r2SCAN+rVV10 predicts that La(OH)3·H2O in Cm, no. 8 has a calculated band-gap energy of 5.56 eV.
HSE06+D3 gives TaBS in P-3m1, no. 164 a calculated band-gap energy of 0.00 eV.
HSE06 hybrid DFT gives Na3LaSb2 in P21/m, no. 11 a calculated band-gap energy of 1.32 eV.
HSEsol predicts that CsAcPo2 in R3m, no. 160 has a calculated band-gap energy of 2.25 eV.
r2SCAN+rVV10 predicts that BaRh4P4 in P4/mmm, no. 123 has a calculated band-gap energy of 0.00 eV.
DFT (PBEsol) predicts that La4Pt3 in I-43d, no. 220 has a calculated band-gap energy of 0.00 eV.
HSE06 hybrid DFT gives Mg2NCl in R3m, no. 160 a calculated band-gap energy of 3.17 eV.
HSE06 hybrid DFT predicts that KYThTe4 in P21/m, no. 11 has a calculated band-gap energy of 1.96 eV.
r2SCAN+rVV10 predicts that cubic perovskite CsGeBr3 has a calculated band-gap energy of 0.55 eV.
HSE06 hybrid DFT predicts that Li2SrBeF6 in P1, no. 1 has a calculated band-gap energy of 9.11 eV.
HSE06 hybrid DFT gives Zn3VSiN5 in P21, no. 4 a calculated band-gap energy of 2.92 eV.
PBE0 gives KHCO3 in P1, no. 1 a calculated band-gap energy of 7.57 eV.
r2SCAN meta-GGA predicts that CaOsRh2B2 in Cmmm has a calculated band-gap energy of 0.00 eV.
DFT (PBE) predicts that K2NaInSb2 in Ibam has a calculated band-gap energy of 0.61 eV.
HSE06 hybrid DFT gives AlTiTaO6 in Cm a calculated band-gap energy of 4.20 eV.
HSE06 hybrid DFT gives SrMgF4 in Cmc21, no. 36 a calculated band-gap energy of 9.21 eV.
r2SCAN meta-GGA predicts that ThOF2 in P21/m has a calculated band-gap energy of 5.72 eV.
r2SCAN meta-GGA predicts that CaPdH2 in Cmcm, no. 63 has a calculated band-gap energy of 0.00 eV.
r2SCAN+rVV10 gives CdGeSeBr2 in Cmcm, no. 63 a calculated band-gap energy of 2.35 eV.
r2SCAN meta-GGA gives Fe6Co2C in I4/mmm, no. 139 a calculated band-gap energy of 0.00 eV.
r2SCAN+rVV10 gives CsAlGe3O8 in P42/m, no. 84 a calculated band-gap energy of 3.72 eV.
DD-r2SCANH with spin-orbit coupling predicts that Ag3Au5S4 in P-1 has a calculated band-gap energy of 1.81 eV.
HSE06 hybrid DFT predicts that RbAlGe2O6 in Cmcm has a calculated band-gap energy of 5.89 eV.
HSE06 hybrid DFT predicts that KSi2N3 in Cmc21, no. 36 has a calculated band-gap energy of 5.06 eV.
r2SCAN+U gives MnMo(BO3)2 in R-3 a calculated band-gap energy of 1.47 eV.
HSEsol predicts that Cd4Br3Cl5 in P-3m1 has a calculated band-gap energy of 4.49 eV.
DFT (PBEsol) gives La2PdPtGe4Si2 in P4mm, no. 99 a calculated band-gap energy of 0.00 eV.
r2SCAN+rVV10 gives CsTlCd3Te4 in Ima2, no. 46 a calculated band-gap energy of 1.80 eV.
HSE06 hybrid DFT predicts that YBiAl2O6 in Pmc21, no. 26 has a calculated band-gap energy of 4.54 eV.
HSE06 hybrid DFT gives KPbBrF2 in I4mm, no. 107 a calculated band-gap energy of 4.53 eV.
r2SCANh predicts that Ra2AcBiO6 in R-3 has a calculated band-gap energy of 3.45 eV.
In experiments on SnO (P4/nmm), the band gap is 0.7 eV. r2SCAN+rVV10 predicts that SnO in Cmce has a calculated band-gap energy of 1.64 eV.